HSE06 on r²SCAN geometries gives an O atom (bonded to 2 Ga and 1 Zn; 3.60 Å from the defect) at interstitial H (charge -1; as a hydroxyl; nearest metals Zn at 2.5 Å, Ga at 2.5 Å, Zn at 2.6 Å, Ga at 2.8 Å and Ga at 3.0 Å) in non-crystalline Ga-Zn oxide of metal composition Ga:Zn = 5:1 (remark: such values missed their lab check; a learned potential made the glass; metals trap two of the electrons) a ¹⁷O quadrupolar coupling constant C_Q of 6.34 MHz.
HSE06 on r²SCAN geometries predicts that an O atom (bonded to 3 In and 1 Ga; 2.51 Å from the defect) at an O vacancy holding one H (charge +1; as H on metal; the missing O was bonded to 3 In and 1 Ga; nearest metals In at 2.2 Å, In at 2.2 Å, In at 2.2 Å, Ga at 2.3 Å and Ga at 4.0 Å) in non-crystalline In-Ga oxide of metal composition In:Ga = 2:1 (remark: such values missed their lab check; a learned potential made the glass) has a ¹⁷O quadrupolar coupling constant C_Q of 3.24 MHz.
HSE06 on r²SCAN geometries predicts that an O atom (bonded to 4 In; 3.73 Å from the defect) at interstitial H (charge -1; as a hydroxyl; nearest metals Zn at 2.6 Å, Zn at 2.6 Å, In at 2.7 Å, In at 2.7 Å and Zn at 3.0 Å) in non-crystalline In-Zn oxide of metal composition In:Zn = 1:1 (remark: such values missed their lab check; a learned potential made the glass; it may ionize in a larger cell; metals trap two of the electrons, and in HSE06 such forms are almost never as stable as charge +1; includes a lasting rearrangement of the glass) has a ¹⁷O quadrupolar coupling constant C_Q of 1.30 MHz.
HSE06 on r²SCAN geometries gives an O atom (bonded to 3 In at 2.04 to 2.09 Å) in non-crystalline In-Ga oxide of metal composition In:Ga = 3:1 (no defects, quench #8) (remark: such values missed their lab check; a learned potential made the glass) a ¹⁷O quadrupolar coupling constant C_Q of 5.45 MHz.
LAK on r²SCAN geometries gives an O atom (bonded to 2 Ga and 1 Zn; 2.84 Å from the defect) at an O vacancy with two H 3.4 and 5.8 Å away (charge +2; as one H on metal and a hydroxyl; the missing O was bonded to 2 Ga and 1 Zn; the metals nearest to the vacant site are Ga at 1.7 Å, Ga at 2.0 Å, Zn at 2.2 Å, Ga at 3.3 Å and Zn at 3.4 Å) in amorphous Ga-Zn oxide (Ga:Zn = 2:1) (remark: such values missed their lab check; a learned potential made the glass; includes a lasting rearrangement of the glass) a ¹⁷O quadrupolar coupling constant C_Q of 5.58 MHz.
DFT-r2SCAN predicts that an O atom (bonded to 1 In and 2 Zn; to 2 In and 2 Zn without the defect; 3.50 Å from the defect) at an O vacancy (charge +2; the missing O was bonded to 1 Ga and 3 Zn; nearest metals Zn at 2.1 Å, Zn at 2.3 Å, Ga at 2.9 Å, Zn at 2.9 Å and Zn at 3.4 Å) in a-InGaZnO (In:Ga:Zn = 1:1:2) (remark: such values missed their lab check; a learned potential made the glass) has a ¹⁷O quadrupolar coupling constant C_Q of 2.87 MHz and a quadrupolar asymmetry parameter η<sub>Q</sub> of 0.33.
HSE06 on r²SCAN geometries gives an O atom (bonded to 1 In, 1 Ga and 1 Zn; 3.23 Å from the defect) at an O vacancy (charge 0; the missing O was bonded to 2 In and 2 Ga; nearest metals Ga at 1.7 Å, Ga at 1.8 Å, In at 2.0 Å, In at 2.4 Å and In at 3.5 Å) in a-InGaZnO (In:Ga:Zn = 3:2:1) (remark: such values missed their lab check; a learned potential made the glass; includes a lasting rearrangement of the glass) a ¹⁷O quadrupolar coupling constant C_Q of 4.87 MHz.
DFT-r2SCAN gives an O atom (bonded to 3 Ga and 1 Zn; 2.85 Å from the defect) at an O vacancy holding two H (charge +2; as one H on metal and a hydroxyl; the missing O was bonded to 1 In, 1 Ga and 1 Zn; nearest metals Ga at 2.1 Å, Zn at 2.2 Å, In at 2.7 Å, Ga at 2.8 Å and Zn at 3.1 Å) in amorphous In-Ga-Zn oxide (In:Ga:Zn = 1:4:1) (remark: such values missed their lab check; a learned potential made the glass) a ¹⁷O quadrupolar coupling constant C_Q of 3.96 MHz and a quadrupolar asymmetry parameter η<sub>Q</sub> of 0.86.
HSE06 on r²SCAN geometries predicts that an O atom (of a hydroxyl; neighbours Zn at 2.08 Å (which has 5 O), In at 2.17 Å (6 O), In at 2.32 Å (6 O); H at 0.981 Å; 0.98 Å from the defect) at interstitial H (charge -1; as a hydroxyl; nearest metals In at 2.2 Å, In at 2.5 Å, Zn at 2.5 Å, In at 2.9 Å and Zn at 3.2 Å) in amorphous In-Zn oxide (In:Zn = 2:1) (remark: such values missed their lab check; a learned potential made the glass; it may ionize in a larger cell; metals trap two of the electrons, and in HSE06 such forms are almost never as stable as charge +1) has a ¹⁷O quadrupolar coupling constant C_Q of -5.88 MHz and a quadrupolar asymmetry parameter η<sub>Q</sub> of 0.56.
HSE06 on r²SCAN geometries gives an O atom (bonded to 2 In and 1 Ga; 3.86 Å from the defect) at interstitial H (charge +1; as a hydroxyl; nearest metals In at 2.4 Å, Zn at 2.6 Å, In at 2.6 Å, In at 2.9 Å and Ga at 3.0 Å) in a-InGaZnO (In:Ga:Zn = 3:1:1) (remark: such values missed their lab check; a learned potential made the glass) a ¹⁷O quadrupolar coupling constant C_Q of 4.51 MHz.
DFT-r2SCAN gives an O atom (bonded to 1 In and 3 Zn at 1.94 to 2.20 Å) in non-crystalline In-Zn oxide of metal composition In:Zn = 1:2 (no defects, quench #6) (remark: such values missed their lab check; a learned potential made the glass) a ¹⁷O quadrupolar coupling constant C_Q of 1.70 MHz and a quadrupolar asymmetry parameter η<sub>Q</sub> of 0.11.
DFT-r2SCAN gives an O atom (bonded to 1 In and 3 Zn; 3.87 Å from the defect) at two interstitial H from a split H2 (charge 0; as one H on metal and a hydroxyl; the metals nearest to either H are Zn at 1.6 Å, Zn at 1.7 Å, Zn at 2.5 Å, Zn at 2.5 Å and In at 2.7 Å) in non-crystalline In-Zn oxide of metal composition In:Zn = 1:3 (remark: such values missed their lab check; a learned potential made the glass; includes a lasting rearrangement of the glass) a ¹⁷O quadrupolar coupling constant C_Q of -1.32 MHz and a quadrupolar asymmetry parameter η<sub>Q</sub> of 0.86.
DFT-r2SCAN gives an O atom (bonded to 3 In; 3.37 Å from the defect) at interstitial H (charge -1; as a hydroxyl; nearest metals In at 2.6 Å, In at 2.7 Å, In at 2.7 Å, In at 2.7 Å and In at 2.9 Å) in In<sub>2</sub>O<sub>3</sub> in the amorphous state (remark: such values missed their lab check; a learned potential made the glass; it may ionize in a larger cell; metals trap two of the electrons, and in HSE06 such forms are almost never as stable as charge +1) a ¹⁷O quadrupolar coupling constant C_Q of 5.49 MHz and a quadrupolar asymmetry parameter η<sub>Q</sub> of 0.33.
DFT-r2SCAN gives an O atom (bonded to 2 In and 1 Ga at 1.82 to 2.13 Å) in a-InGaZnO (In:Ga:Zn = 2:3:1) (no defects, quench #4) (remark: such values missed their lab check; a learned potential made the glass) a ¹⁷O quadrupolar coupling constant C_Q of 5.15 MHz and a quadrupolar asymmetry parameter η<sub>Q</sub> of 0.41.
LAK on r²SCAN geometries predicts that an O atom (bonded to 2 In and 1 Ga; 3.39 Å from the defect) at interstitial H (charge +1; as a hydroxyl; nearest metals Zn at 2.3 Å, Ga at 2.6 Å, Ga at 2.7 Å, In at 2.9 Å and Zn at 2.9 Å) in a-InGaZnO (In:Ga:Zn = 1:1:4) (remark: such values missed their lab check; a learned potential made the glass) has a ¹⁷O quadrupolar coupling constant C_Q of 3.99 MHz.
HSE06 on r²SCAN geometries predicts that an O atom (bonded to 1 Ga and 3 Zn at 1.83 to 2.14 Å) in non-crystalline Ga-Zn oxide of metal composition Ga:Zn = 1:5 (no defects, quench #3) (remark: such values missed their lab check; a learned potential made the glass) has a ¹⁷O quadrupolar coupling constant C_Q of -2.73 MHz.
HSE06 on r²SCAN geometries gives an O atom (bonded to 2 In and 1 Ga; 2.72 Å from the defect) at an O vacancy with one H 4.6 Å away (charge +1; as H on metal; the missing O was bonded to 1 In and 3 Zn; the metals nearest to the vacant site are Zn at 1.9 Å, Zn at 2.3 Å, In at 2.6 Å, Zn at 2.9 Å and Ga at 3.2 Å) in melt-quenched amorphous InGaZnO<sub>4</sub> (quench rate 270 K/ps) (remark: such values missed their lab check; a learned potential made the glass; includes a lasting rearrangement of the glass) a ¹⁷O quadrupolar coupling constant C_Q of 5.61 MHz.
DFT-r2SCAN gives an O atom (bonded to 2 In and 1 Zn at 1.93 to 2.14 Å) in a-InGaZnO (In:Ga:Zn = 2:1:3) (no defects, quench #3) (remark: such values missed their lab check; a learned potential made the glass) a ¹⁷O quadrupolar coupling constant C_Q of 4.57 MHz and a quadrupolar asymmetry parameter η<sub>Q</sub> of 0.53.
DFT-r2SCAN predicts that an O atom (bonded to 2 In, 1 Ga and 1 Zn; 3.48 Å from the defect) at an O vacancy with one H 2.6 Å away (charge -1; as H on metal; the missing O was bonded to 3 In; the metals nearest to the vacant site are In at 1.7 Å, In at 1.8 Å, In at 2.3 Å, In at 3.1 Å and Ga at 3.4 Å) in a-InGaZnO (In:Ga:Zn = 2:1:1) (remark: such values missed their lab check; a learned potential made the glass; it may ionize in a larger cell; metals trap two of the electrons, and in HSE06 such forms are almost never as stable as charge +1) has a ¹⁷O quadrupolar coupling constant C_Q of -2.58 MHz and a quadrupolar asymmetry parameter η<sub>Q</sub> of 0.41.
DFT-r2SCAN gives an O atom (bonded to 2 Ga and 1 Zn; 2.97 Å from the defect) at an O vacancy (charge 0; the missing O was bonded to 2 Ga and 2 Zn; nearest metals Ga at 1.5 Å, Zn at 1.5 Å, Ga at 1.9 Å, Zn at 2.9 Å and Ga at 3.5 Å) in non-crystalline Ga-Zn oxide of metal composition Ga:Zn = 1:2 (remark: such values missed their lab check; a learned potential made the glass) a ¹⁷O quadrupolar coupling constant C_Q of 4.59 MHz and a quadrupolar asymmetry parameter η<sub>Q</sub> of 0.19.
HSE06 on r²SCAN geometries gives an O atom (bonded to 1 In and 2 Ga at 1.86 to 2.08 Å) in non-crystalline In-Ga oxide of metal composition In:Ga = 1:5 (no defects, quench #4) (remark: such values missed their lab check; a learned potential made the glass) a ¹⁷O quadrupolar coupling constant C_Q of 5.45 MHz.
LAK on r²SCAN geometries predicts that an O atom (bonded to 2 In and 1 Ga; 3.10 Å from the defect) at an O vacancy (charge 0; the missing O was bonded to 3 In and 1 Zn; nearest metals In at 1.9 Å, In at 2.2 Å, Zn at 2.5 Å, In at 2.6 Å and Ga at 3.2 Å) in a-InGaZnO (In:Ga:Zn = 4:1:1) (remark: such values missed their lab check; a learned potential made the glass) has a ¹⁷O quadrupolar coupling constant C_Q of 3.54 MHz.
DFT-r2SCAN gives an O atom (bonded to 2 In and 1 Ga; 3.74 Å from the defect) at interstitial H (charge -1; as a hydroxyl; nearest metals Ga at 2.3 Å, Ga at 2.5 Å, Ga at 2.5 Å, Ga at 2.6 Å and In at 3.0 Å) in amorphous In-Ga oxide (In:Ga = 1:2) (remark: such values missed their lab check; a learned potential made the glass; metals trap two of the electrons, and in HSE06 such forms are almost never as stable as charge +1; includes a lasting rearrangement of the glass) a ¹⁷O quadrupolar coupling constant C_Q of 5.67 MHz and a quadrupolar asymmetry parameter η<sub>Q</sub> of 0.43.
HSE06 on r²SCAN geometries predicts that an O atom (bonded to 3 In and 1 Zn; 2.83 Å from the defect) at interstitial H (charge -1; as H on metal; nearest metals Zn at 1.7 Å, In at 1.9 Å, In at 2.3 Å, In at 3.1 Å and In at 3.4 Å) in amorphous In-Zn oxide (In:Zn = 5:1) (remark: such values missed their lab check; a learned potential made the glass; usually not the lowest form at this charge) has a ¹⁷O quadrupolar coupling constant C_Q of -1.73 MHz.